Relaxed structures from a DFT study of interstitial H near the interface of SiO2 on Si(001)

They can include metastable forms and reference structures, such as a clean host or a free molecule. Learned potentials proposed many of the starting structures, and made any amorphous part.

A periodic cell (H7O86Si166, charge -1), relaxed in r2SCAN:
259
Lattice="12.1738 0 0 0 12.1738 0 -0.3008 0.1299 29.8115" pbc="T T T"
O 0.968 8.331 -0.001
O 5.969 6.073 0.099
Si 9.36 11.256 0.107
O 3.81 1.394 0.207
Si 2.464 8.951 0.405
Si 2.26 0.927 0.537
O 10.419 10.096 0.472
Si 4.482 5.555 0.643
Si 11.729 7.684 0.634
Si 7.115 10.572 0.624
Si 5.288 1.925 0.697
Si 11.906 3.914 0.73
Si 7.457 6.62 0.67
Si 9.558 3.288 0.893
O 9.876 0.311 1.009
Si 2.323 10.986 1.678
Si 3.517 7.344 1.827
Si 6.112 0.083 1.922
Si 1.114 2.439 1.945
Si 7.201 8.594 1.928
Si 10.907 9.44 1.921
Si 8.41 4.97 2.033
Si 12.101 5.873 1.981
Si 4.821 3.739 2.071
Si 9.66 1.4 2.218
Si 4.171 11.566 3.146
Si 5.324 8.016 3.241
Si 0.513 10.424 3.162
Si 2.916 3.146 3.313
Si 1.762 6.646 3.26
Si 9.037 9.1 3.326
Si 7.801 0.695 3.432
Si 11.579 1.789 3.447
Si 6.641 4.29 3.411
Si 10.244 5.562 3.384
Si 1.12 8.556 4.543
Si 3.539 1.227 4.561
Si 5.988 6.186 4.642
Si 4.746 9.81 4.629
Si 10.871 3.686 4.692
Si 2.36 4.923 4.723
Si 8.436 10.967 4.668
Si 12.121 12.117 4.721
Si 7.199 2.487 4.788
Si 9.647 7.351 4.757
Si 1.773 0.617 6.019
Si 5.323 1.843 6.02
Si 0.515 4.314 6.046
Si 4.196 5.537 6.041
Si 11.516 7.978 6.019
Si 2.923 9.164 5.974
Si 6.587 10.377 6.011
Si 10.255 11.564 6.044
Si 9.058 3.081 6.077
Si 7.795 6.746 6.057
Si 9.661 1.236 7.394
Si 1.134 2.464 7.37
Si 4.768 3.685 7.384
Si 8.421 4.914 7.411
Si 12.095 6.142 7.392
Si 3.557 7.361 7.381
Si 7.193 8.568 7.409
Si 10.871 9.764 7.417
Si 2.349 10.974 7.383
Si 5.973 12.204 7.378
Si 7.81 0.652 8.728
Si 11.483 1.863 8.742
Si 2.947 3.089 8.744
Si 10.262 5.529 8.747
Si 6.592 4.287 8.758
Si 1.743 6.734 8.754
Si 5.376 7.949 8.772
Si 9.031 9.154 8.767
Si 0.521 10.401 8.76
Si 4.161 11.582 8.752
Si -0.085 0.062 10.119
Si 3.55 1.256 10.096
Si 7.224 2.473 10.111
Si 10.883 3.696 10.106
Si 2.36 4.907 10.121
Si 5.968 6.102 10.139
Si 9.625 7.313 10.128
Si 1.114 8.559 10.099
Si 4.769 9.775 10.124
Si 8.419 11.01 10.091
Si 5.384 1.866 11.442
Si 10.239 11.636 11.447
Si 1.734 0.666 11.488
Si 9.049 3.11 11.474
Si 0.549 4.277 11.474
Si 4.151 5.51 11.538
Si 7.805 6.689 11.502
Si 11.461 7.936 11.453
Si 2.935 9.145 11.458
Si 6.602 10.408 11.458
Si 5.988 0.069 12.815
Si 9.671 1.3 12.829
Si -0.052 6.108 12.799
Si 7.174 8.556 12.779
Si 10.813 9.781 12.759
Si 2.322 10.973 12.784
Si 1.174 2.487 12.901
Si 4.785 3.643 12.862
Si 8.418 4.875 12.921
Si 3.514 7.361 12.882
Si 8.974 9.207 14.115
Si 0.468 10.339 14.089
Si 4.151 11.576 14.125
Si 7.816 0.756 14.164
Si 11.489 1.894 14.227
Si 10.333 5.525 14.177
Si 5.372 8.006 14.172
Si 3.031 3.012 14.309
Si 6.55 4.248 14.296
Si 1.693 6.71 14.255
Si 9.689 7.407 15.438
Si 8.363 11.074 15.442
Si 5.929 6.185 15.507
Si 1.013 8.568 15.542
Si 4.77 9.818 15.534
Si -0.087 12.152 15.451
Si 3.576 1.089 15.642
Si 10.901 3.722 15.621
Si 2.484 4.912 15.596
Si 7.133 2.404 15.749
H 3.439 7.623 16.248
Si 7.906 6.595 16.649
Si 10.275 11.436 16.727
Si 2.9 9.111 16.783
Si 6.43 10.929 16.772
Si 1.822 12.144 16.831
Si 8.876 3.566 16.882
Si 0.674 4.28 16.903
Si 11.234 8.468 16.872
Si 5.535 1.051 16.998
Si 4.223 5.689 17.029
O 8.283 5.075 17.141
O 2.358 10.679 17.239
O 10.692 9.95 17.28
O 0.412 5.705 17.647
H 4.715 4.415 17.686
H 10.019 0.151 17.894
O 7.816 7.624 17.916
O 1.012 3.216 18.101
O 6.855 10.152 18.176
O 1.345 0.628 18.256
O 9.231 3.112 18.422
O 11.368 7.825 18.371
O 3.051 8.52 18.36
Si 4.101 7.338 18.736
Si 11.714 6.333 18.843
Si 7.005 8.675 18.828
Si 1.591 2.02 19.016
O 10.353 5.49 19.012
O 5.534 8.062 19.058
Si 4.614 1.357 19.199
O 3.194 2.186 19.244
Si 9.665 4.154 19.593
O 4.356 12.031 19.818
O 5.615 2.155 20.206
O 0.415 6.327 20.185
O 3.696 6.72 20.219
O 7.844 8.823 20.206
O 0.783 1.961 20.426
O 10.766 3.421 20.488
O 8.397 4.618 20.455
H 2.154 10.994 20.579
O 6.065 5.71 20.823
Si 3.48 11.383 21.042
O 10.589 0.877 21.136
O 7.998 1.472 21.072
H 2.401 7.988 21.11
O 8.726 11.148 21.123
Si 11.543 2.198 21.165
Si 4.712 6.357 21.433
Si 6.55 2.03 21.515
Si 7.267 4.915 21.542
Si 8.133 9.699 21.528
Si 9.109 0.445 21.64
Si 0.552 6.93 21.669
O 4.228 10.097 21.688
O 1.712 8.044 21.783
O 11.326 7.613 22.084
O 3.35 0.34 22.208
O 6.734 3.508 22.152
O 5.098 7.695 22.247
O 6.744 9.827 22.337
O 4.027 5.242 22.382
O 9.214 9.036 22.512
O 5.867 1.065 22.637
O 0.817 5.657 22.64
Si 5.255 9.263 22.598
O 11.786 2.652 22.704
O 7.779 5.836 22.777
Si 4.342 1.12 23.207
O 3.904 2.671 23.198
O 9.983 4.585 23.202
Si 10.396 8.23 23.23
O 9.024 0.532 23.26
Si 3.89 4.216 23.618
Si 11.01 3.51 23.836
Si 8.96 5.652 23.866
O 9.728 7.046 24.125
Si 1.091 5.294 24.179
O 11.292 9.148 24.23
O 4.99 9.439 24.201
O 2.469 4.488 24.329
O 11.296 0.232 24.458
Si 9.846 0.935 24.579
O 4.254 0.434 24.683
O 10.101 2.522 24.734
O -0.081 4.312 24.732
O 5.054 4.487 24.723
O 1.137 6.659 25.03
O 1.699 11.99 24.959
O 4.812 7.046 25.134
O 8.394 5.102 25.27
Si 5.438 8.504 25.448
O 7.066 8.489 25.603
Si 0.222 12.158 25.601
Si 11.183 9.379 25.837
Si 3.09 12.268 25.755
O 9.062 0.451 25.886
Si 4.953 5.62 25.875
O 9.591 9.43 26.104
O -0.241 10.753 26.303
Si 1.118 7.371 26.476
O 2.265 8.514 26.499
O 0.317 1.321 26.556
O 11.867 8.136 26.64
Si 8.073 9.264 26.616
O 2.913 1.389 26.725
Si 7.755 5.075 26.745
O 3.308 10.999 26.729
O 3.683 5.271 26.791
O 6.29 5.756 26.763
O 7.455 10.752 26.808
O 4.822 8.968 26.879
O 7.455 3.554 27.184
Si 8.276 12.098 27.173
Si 3.326 9.472 27.253
Si 1.561 1.927 27.449
O 1.756 3.548 27.608
O 1.377 6.205 27.592
O 7.263 1.035 27.748
Si 2.473 5.008 27.817
O 8.741 5.874 27.759
O 8.165 8.471 28.021
Si 7.279 2.514 28.4
O 9.321 11.735 28.353
Si 8.736 7.153 28.791
O 3.021 9.377 28.842
O 1.27 1.211 28.876
H -0.168 4.281 29.132
O 5.886 2.611 29.236
H 6.029 10.488 29.19
O 8.555 2.791 29.346
O 3.144 5.152 29.288
O 10.265 7.428 29.321

A periodic cell (H7O86Si166, charge -1), relaxed in r2SCAN:
259
Lattice="12.1738 0 0 0 12.1738 0 -0.3008 0.1299 29.8115" pbc="T T T"
O 0.981 8.324 0
O 5.989 6.068 0.101
Si 9.363 11.246 0.116
O 3.819 1.386 0.211
Si 2.478 8.95 0.398
Si 2.269 0.921 0.539
O 10.42 10.083 0.48
Si 4.499 5.548 0.63
Si 11.741 7.675 0.631
Si 7.119 10.561 0.631
Si 5.298 1.922 0.696
Si 11.913 3.904 0.734
Si 7.474 6.617 0.677
Si 9.565 3.279 0.897
O 9.881 0.298 1.022
Si 2.328 10.978 1.681
Si 3.525 7.333 1.819
Si 6.117 0.077 1.924
Si 7.207 8.585 1.938
Si 10.913 9.426 1.924
Si 1.118 2.427 1.951
Si 8.417 4.96 2.039
Si 12.106 5.864 1.984
Si 4.824 3.733 2.069
Si 9.663 1.39 2.226
Si 4.176 11.556 3.149
Si 5.327 8.001 3.244
Si 0.518 10.412 3.165
Si 2.921 3.135 3.318
Si 1.77 6.634 3.259
Si 9.044 9.087 3.335
Si 7.804 0.683 3.44
Si 6.644 4.279 3.414
Si 10.251 5.548 3.391
Si 11.583 1.776 3.454
Si 1.122 8.541 4.545
Si 3.542 1.213 4.568
Si 5.988 6.171 4.649
Si 4.748 9.796 4.633
Si 10.873 3.671 4.7
Si 2.36 4.91 4.726
Si 8.439 10.954 4.676
Si 12.122 12.101 4.728
Si 7.199 2.474 4.795
Si 9.648 7.334 4.765
Si 1.775 0.599 6.025
Si 5.325 1.826 6.031
Si 4.195 5.52 6.047
Si 11.517 7.961 6.024
Si 2.924 9.146 5.978
Si 6.589 10.358 6.018
Si 9.058 3.063 6.087
Si 0.515 4.297 6.055
Si 7.795 6.727 6.066
Si 10.256 11.548 6.055
Si 9.659 1.218 7.409
Si 1.132 2.443 7.377
Si 4.762 3.666 7.393
Si 8.417 4.893 7.422
Si 12.089 6.126 7.4
Si 3.555 7.343 7.387
Si 7.193 8.548 7.419
Si 10.868 9.743 7.426
Si 2.347 10.953 7.389
Si 5.975 12.183 7.388
Si 7.811 0.623 8.747
Si 11.483 1.844 8.756
Si 2.94 3.066 8.754
Si 6.585 4.261 8.768
Si 10.256 5.512 8.76
Si 1.74 6.715 8.759
Si 5.375 7.927 8.779
Si 9.03 9.131 8.783
Si 0.517 10.378 8.767
Si 4.16 11.558 8.757
Si 3.542 1.229 10.102
Si 7.213 2.446 10.123
Si 10.882 3.681 10.117
Si 2.35 4.887 10.128
Si 5.967 6.079 10.146
Si 1.106 8.534 10.109
Si 4.766 9.751 10.131
Si 8.415 10.978 10.117
Si -0.092 12.208 10.128
Si 9.617 7.291 10.152
Si 1.727 0.637 11.495
Si 5.372 1.827 11.455
Si 9.043 3.092 11.473
Si 0.543 4.27 11.495
Si 4.147 5.48 11.536
Si 7.792 6.664 11.527
Si 11.459 7.908 11.476
Si 2.929 9.122 11.461
Si 6.589 10.374 11.482
Si 10.241 11.604 11.471
Si 9.655 1.282 12.824
Si -0.062 6.092 12.848
Si 7.146 8.523 12.819
Si 10.811 9.745 12.792
Si 2.321 10.945 12.794
Si 5.965 12.204 12.841
Si 1.165 2.465 12.897
Si 4.785 3.617 12.858
Si 8.422 4.845 12.934
Si 3.508 7.331 12.874
Si 8.96 9.17 14.137
Si 0.484 10.302 14.113
Si 7.805 0.726 14.162
Si 11.466 1.894 14.212
Si 10.317 5.504 14.223
Si 5.337 7.936 14.211
Si 4.137 11.501 14.167
Si 3.023 2.998 14.293
Si 6.554 4.207 14.29
Si 1.716 6.683 14.284
Si 8.334 11.044 15.438
Si -0.133 12.145 15.415
Si 5.901 6.097 15.533
Si 9.648 7.384 15.49
Si 3.573 1.082 15.624
Si 2.506 4.872 15.619
Si 1.028 8.534 15.605
Si 4.739 9.718 15.629
Si 7.127 2.366 15.749
Si 10.898 3.691 15.658
Si 7.851 6.559 16.7
Si 10.245 11.431 16.719
Si 1.737 0.126 16.802
Si 6.421 10.886 16.804
Si 8.858 3.526 16.904
Si 0.672 4.324 16.926
Si 11.209 8.455 16.902
Si 2.786 9.37 16.899
Si 5.523 1.021 17
O 8.248 5.028 17.148
Si 4.268 5.5 17.107
H 5.104 8.025 17.227
O 10.703 9.957 17.268
O 2.252 10.851 17.346
H 4.688 4.157 17.639
O 0.348 5.795 17.553
H 9.998 0.154 17.88
O 7.715 7.541 17.993
O 1.214 0.825 18.178
O 1.04 3.407 18.234
O 6.926 10.14 18.187
O 3.048 8.505 18.265
O 9.206 3.07 18.446
O 11.306 7.84 18.415
Si 4.354 7.504 18.547
Si 11.668 6.327 18.814
O 10.33 5.443 18.935
Si 7.059 8.692 18.922
Si 1.582 2.123 19.049
Si 4.611 1.348 19.198
O 3.193 2.18 19.236
O 5.605 8.223 19.435
Si 9.664 4.131 19.594
O 4.345 12.025 19.81
O 3.776 6.744 20.009
O 5.623 2.15 20.186
O 0.347 6.256 20.161
O 8.075 8.868 20.176
O 0.808 1.989 20.467
O 10.79 3.433 20.487
O 8.424 4.617 20.476
H 2.153 10.995 20.583
O 6.115 5.752 20.787
H 2.454 7.801 20.887
O 8.008 1.513 21.079
Si 3.478 11.387 21.05
O 10.601 0.905 21.163
Si 11.559 2.221 21.193
O 8.731 11.195 21.197
Si 4.704 6.387 21.286
Si 6.549 2.056 21.507
Si 7.275 4.942 21.539
Si 8.197 9.71 21.543
Si 0.564 6.947 21.598
O 1.793 7.983 21.575
Si 9.116 0.498 21.676
O 4.235 10.126 21.71
O 11.393 7.728 22.036
O 6.71 3.539 22.134
O 3.342 0.366 22.192
O 4.003 5.229 22.205
O 5.012 7.666 22.235
O 6.755 9.738 22.255
O 5.864 1.087 22.625
O 0.779 5.712 22.624
O 9.254 9.087 22.58
Si 5.255 9.224 22.56
O 11.809 2.666 22.731
O 7.805 5.849 22.779
Si 4.334 1.152 23.186
O 3.899 2.701 23.151
O 9.994 4.563 23.203
Si 10.459 8.257 23.226
O 9.026 0.635 23.291
Si 3.898 4.269 23.494
Si 11.045 3.531 23.865
Si 8.996 5.658 23.853
Si 1.109 5.348 24.148
O 9.812 7.032 24.081
O 2.496 4.556 24.24
O 5.044 9.435 24.173
O 11.351 9.148 24.253
O 11.294 0.228 24.472
Si 9.869 0.975 24.613
O 5.069 4.561 24.591
O 4.246 0.472 24.667
O -0.046 4.36 24.733
O 10.171 2.549 24.804
O 1.172 6.704 25.012
O 1.701 11.996 24.962
O 4.786 7.077 25.158
O 8.441 5.125 25.27
Si 5.456 8.518 25.441
O 7.085 8.476 25.612
Si 0.227 12.158 25.611
Si 3.096 0.117 25.747
Si 4.955 5.616 25.812
O 9.077 0.48 25.912
Si 11.21 9.377 25.855
O 9.614 9.412 26.105
O -0.23 10.758 26.326
Si 1.155 7.39 26.469
O 2.291 8.543 26.496
O 0.319 1.322 26.564
Si 8.093 9.26 26.617
O 2.916 1.408 26.722
Si 7.765 5.073 26.727
O 3.706 5.192 26.734
O 6.292 5.728 26.706
O 11.899 8.139 26.663
O 3.324 11.029 26.729
O 7.48 10.752 26.797
O 4.849 9.013 26.87
O 7.477 3.549 27.178
Si 3.351 9.501 27.249
Si 8.285 12.1 27.181
Si 1.563 1.931 27.452
O 1.751 3.55 27.617
O 1.433 6.213 27.568
O 7.265 1.029 27.759
Si 2.507 4.996 27.787
O 8.726 5.878 27.763
O 8.181 8.481 28.032
Si 7.288 2.514 28.397
O 9.325 11.731 28.365
Si 8.744 7.155 28.793
O 3.037 9.392 28.84
O 1.279 1.209 28.879
H -0.159 4.273 29.137
O 5.895 2.615 29.237
H 6.036 10.475 29.196
O 8.562 2.786 29.349
O 3.19 5.151 29.252
O 10.278 7.418 29.32

A periodic cell (H7O86Si166, net moment 1 μB), relaxed in r2SCAN:
259
Lattice="12.1738 0 0 0 12.1738 0 -0.3008 0.1299 29.8115" pbc="T T T"
O 0.988 8.32 0.001
O 5.981 6.059 0.097
Si 9.363 11.241 0.112
O 3.811 1.379 0.207
Si 2.478 8.95 0.411
Si 2.26 0.916 0.531
O 10.414 10.067 0.463
Si 4.495 5.544 0.643
Si 11.751 7.667 0.634
Si 7.116 10.556 0.618
Si 5.289 1.911 0.695
Si 11.908 3.896 0.722
Si 7.468 6.607 0.667
Si 9.562 3.265 0.886
O 9.89 0.276 1.034
Si 2.319 10.977 1.679
Si 3.524 7.33 1.823
Si 6.111 0.066 1.915
Si 1.111 2.421 1.942
Si 7.201 8.578 1.922
Si 10.909 9.419 1.911
Si 8.412 4.947 2.025
Si 12.108 5.852 1.978
Si 4.821 3.723 2.069
Si 9.659 1.382 2.222
Si 4.17 11.549 3.139
Si 5.326 7.997 3.236
Si 0.508 10.407 3.154
Si 2.914 3.126 3.308
Si 1.767 6.624 3.253
Si 9.038 9.078 3.317
Si 7.796 0.675 3.428
Si 11.579 1.771 3.446
Si 6.642 4.269 3.406
Si 10.245 5.537 3.373
Si 1.113 8.533 4.528
Si 3.537 1.204 4.554
Si 5.982 6.162 4.635
Si 4.74 9.789 4.619
Si 10.866 3.664 4.686
Si 2.355 4.899 4.718
Si 9.637 7.322 4.743
Si 8.431 10.944 4.656
Si 12.114 12.093 4.714
Si 7.191 2.465 4.784
Si 1.77 0.587 6.006
Si 5.317 1.817 6.017
Si 0.508 4.286 6.039
Si 4.19 5.509 6.033
Si 7.787 6.718 6.048
Si 11.506 7.947 5.997
Si 2.916 9.135 5.959
Si 6.581 10.352 5.998
Si 10.247 11.537 6.032
Si 9.052 3.053 6.069
Si 9.651 1.205 7.384
Si 1.125 2.428 7.355
Si 4.753 3.656 7.378
Si 8.407 4.883 7.399
Si 12.08 6.117 7.376
Si 3.546 7.333 7.368
Si 7.181 8.541 7.395
Si 10.852 9.725 7.393
Si 2.338 10.939 7.367
Si 5.969 12.173 7.37
Si 7.807 0.614 8.724
Si 11.477 1.824 8.727
Si 2.927 3.055 8.735
Si 6.579 4.249 8.747
Si 10.247 5.504 8.729
Si 1.729 6.701 8.736
Si 0.501 10.353 8.727
Si 4.151 11.546 8.732
Si 5.365 7.918 8.756
Si 9.016 9.125 8.753
Si 3.528 1.212 10.075
Si 7.21 2.433 10.099
Si 10.874 3.668 10.073
Si 2.332 4.875 10.107
Si 5.957 6.069 10.118
Si 9.6 7.286 10.113
Si 1.092 8.521 10.079
Si 4.759 9.743 10.108
Si 8.412 10.971 10.095
Si 12.059 12.17 10.085
Si 1.699 0.592 11.439
Si 5.362 1.812 11.422
Si 9.05 3.08 11.434
Si 11.436 7.906 11.435
Si 2.918 9.11 11.428
Si 0.516 4.254 11.464
Si 4.137 5.465 11.503
Si 7.784 6.654 11.491
Si 6.584 10.372 11.455
Si 10.234 11.588 11.458
Si 9.655 1.281 12.799
Si 1.109 2.403 12.819
Si 4.766 3.598 12.82
Si -0.116 6.088 12.799
Si 3.494 7.319 12.833
Si 7.158 8.521 12.777
Si 10.812 9.728 12.781
Si 2.309 10.924 12.769
Si 5.966 12.202 12.82
Si 8.422 4.832 12.886
Si 7.804 0.752 14.134
Si 5.336 7.95 14.148
Si 8.955 9.163 14.122
Si 0.487 10.287 14.109
Si 4.122 11.513 14.136
Si 11.449 1.883 14.213
Si 2.971 2.894 14.173
Si 6.56 4.183 14.23
Si 10.28 5.513 14.214
Si 1.671 6.677 14.198
Si 2.33 4.752 15.4
Si 5.932 6.102 15.421
Si 8.361 11.068 15.383
Si -0.127 12.134 15.421
Si 9.616 7.388 15.514
Si 3.552 1.07 15.615
Si 10.847 3.7 15.649
Si 1.045 8.499 15.588
Si 4.781 9.748 15.566
Si 7.116 2.382 15.741
Si 4.163 5.291 16.654
Si 7.798 6.581 16.733
Si 10.247 11.419 16.712
Si 1.745 0.086 16.814
Si 2.843 9.332 16.845
Si 6.467 10.94 16.75
Si 8.819 3.56 16.918
Si 0.626 4.291 16.901
Si 11.224 8.446 16.895
Si 5.509 1.036 16.979
O 8.196 5.061 17.202
O 10.696 9.94 17.26
O 2.298 10.8 17.309
H 4.593 4.226 17.607
O 0.423 5.752 17.6
H 9.984 0.135 17.874
O 7.518 7.575 18.009
O 1.058 3.315 18.138
H 4.887 6.652 18.119
O 7.06 10.242 18.133
O 1.257 0.734 18.23
O 3.15 8.498 18.242
O 11.372 7.836 18.404
O 9.204 3.108 18.452
Si 11.725 6.328 18.833
O 10.365 5.473 18.938
Si 7.085 8.834 18.928
Si 1.591 2.085 19.036
Si 4.325 7.687 18.995
Si 4.618 1.329 19.201
O 3.203 2.165 19.236
O 5.556 8.631 19.45
Si 9.661 4.177 19.594
O 4.363 12.009 19.833
O 5.638 2.14 20.171
O 0.397 6.297 20.191
O 8.078 8.913 20.195
O 3.749 6.952 20.335
O 8.401 4.699 20.435
O 0.804 2.041 20.45
O 10.768 3.479 20.508
H 2.174 10.997 20.624
O 6.074 5.814 20.838
O 8.027 1.538 21.076
Si 3.496 11.403 21.092
O 10.624 0.949 21.163
Si 11.565 2.273 21.198
H 2.412 7.956 21.208
O 8.79 11.225 21.174
Si 6.562 2.069 21.496
Si 7.273 4.976 21.531
Si 4.751 6.443 21.53
Si 8.221 9.77 21.564
Si 9.143 0.531 21.674
Si 0.513 6.945 21.666
O 1.625 8.107 21.746
O 4.227 10.132 21.785
O 6.707 3.567 22.095
O 11.273 7.605 22.071
O 3.367 0.403 22.206
O 6.776 9.871 22.27
O 4.025 5.293 22.386
O 5.156 7.739 22.386
O 5.887 1.11 22.627
O 9.242 9.112 22.606
O 11.815 2.722 22.733
O 0.828 5.698 22.651
Si 5.311 9.325 22.657
O 7.788 5.867 22.783
Si 4.365 1.168 23.214
O 3.936 2.72 23.198
O 9.978 4.599 23.226
O 9.039 0.643 23.286
Si 10.412 8.241 23.267
Si 3.901 4.259 23.629
Si 11.03 3.559 23.878
Si 8.957 5.67 23.886
Si 1.108 5.344 24.194
O 9.73 7.061 24.152
O 11.356 9.123 24.249
O 2.474 4.513 24.327
O 5.098 9.521 24.261
O 11.316 0.251 24.453
Si 9.882 0.98 24.612
O 4.279 0.471 24.681
O 5.071 4.552 24.715
O 10.16 2.56 24.797
O -0.075 4.387 24.761
O 1.73 12.011 24.949
O 1.187 6.708 25.038
O 4.822 7.103 25.171
O 8.374 5.111 25.275
Si 5.491 8.541 25.496
O 7.116 8.474 25.639
Si 0.251 12.175 25.59
Si 3.117 0.116 25.756
O 9.096 0.473 25.906
Si 4.962 5.665 25.89
Si 11.23 9.389 25.852
O 9.637 9.439 26.106
O -0.202 10.771 26.297
O 0.339 1.338 26.544
Si 1.161 7.395 26.498
O 2.317 8.527 26.524
Si 8.125 9.27 26.634
O 2.934 1.406 26.729
O -0.261 8.16 26.673
O 3.339 11.018 26.724
Si 7.751 5.085 26.758
O 3.689 5.284 26.786
O 6.294 5.78 26.785
O 7.493 10.755 26.801
O 4.872 9.008 26.924
O 7.446 3.565 27.195
Si 8.294 12.108 27.178
Si 3.366 9.5 27.275
Si 1.577 1.937 27.448
O 1.766 3.556 27.608
O 1.396 6.215 27.602
O 7.261 1.036 27.733
Si 2.486 5.013 27.82
O 8.752 5.879 27.759
O 8.218 8.491 28.046
Si 7.278 2.509 28.397
O 9.329 11.749 28.367
Si 8.76 7.151 28.798
O 1.276 1.212 28.869
O 3.042 9.41 28.861
H -0.165 4.262 29.124
O 5.888 2.6 29.239
H 6.036 10.473 29.181
O 8.561 2.765 29.341
O 3.161 5.142 29.287
O 10.292 7.402 29.324
